At the r²SCAN level, a Cr3Si/Si(111) stack, with Ga segregated at the interface shows a γ_int of 1.49 J/m2.
At the r2SCAN with hybrid band edges level, a-TiZrO4/InAlAs2 (remark: a learned potential made the glass; this method failed its lab check) shows a conduction-band offset (TiZrO4 minus InAlAs2) of 0.778 eV and a valence-band offset (InAlAs2 minus TiZrO4) of 2.897 eV.
According to HSE06 with spin–orbit coupling, Si0.59375Ge0.40625/Si0.25Ge0.75 on Si0.25Ge0.75(001) has a conduction-band offset (Si0.25Ge0.75 minus Si0.59375Ge0.40625) of 0.355 eV, a valence-band offset (Si0.59375Ge0.40625 minus Si0.25Ge0.75) of -0.203 eV, a theoretical E_g(Si0.59375Ge0.40625) of 0.772 eV and a theoretical E_g(Si0.25Ge0.75) of 0.925 eV.
According to r2SCAN+rVV10 with HSE06 band edges, a Cu(111)/Nb2O5(111) stack has a φ_Bn of 0.49 eV.